Computed values

When a niobium substitutional on platinum in Cu3Au-type Cu₃Pt (1 in 8) is calculated with AM05 (remark: doubtful: the average over energy may be far from the value at the Fermi level itself, and can even change the other way), the average DOS within approximately ±0.4 eV of the Fermi level is 0.469 states/eV per atom.
When IrMo₃Ta₄ [Pmmm] is calculated with HSE06, the average DOS within approximately ±0.4 eV of the Fermi level is 0.427 states/eV per atom.
We ran PBEsol on a lead substitutional on zirconium in Zr₃N₂ [R-3c] (16.7% Pb) and found that its average DOS within approximately ±0.4 eV of the Fermi level is 0.409 states/eV per atom.
We ran r2SCAN on the neutral titanium vacancy (next to 6 Al, 2 Cu and 4 Ti) in Al₅CuTi₆ [Cmmm] (36-atom cell) and found that its average DOS within approximately ±0.4 eV of the Fermi level is 0.861 states/eV per atom.
We ran HSE06 on Sr5As3 [P63/mcm] and found that its average DOS within approximately ±0.4 eV of the Fermi level is 0.204 states/eV per atom.
When neutral magnesium on the molybdenum site in Mo₂MgSi₂ [P4/mbm] (30-atom cell) is calculated with HSE06, the average DOS within approximately ±0.4 eV of the Fermi level is 0.140 states/eV per atom.
We ran r2SCAN on Rh₆MnTi₅ [P2/m] and found that its average DOS within approximately ±0.4 eV of the Fermi level is 0.838 states/eV per atom, its near-E_F spin polarization is -8.73 % and its largest atomic spin magnetic moment is 4.110 Bohr magnetons.
We ran HSE03 on neutral zinc on the rhodium site in ZnRh₃La₂ [R-3m] (24-atom cell) and found that its average DOS within approximately ±0.4 eV of the Fermi level is 0.370 states/eV per atom.